crystal	space group	system	functional	remark	hole mass (harmonic mean over directions) [m_e]
monoclinic Li2NbO6Ta	C2/m, monoclinic	-	LDA	doubtful	1.335
tetragonal BaO6SrTi2	P4/mmm, tetragonal	under 1.5 GPa	PBEsol+U	doubtful	1.104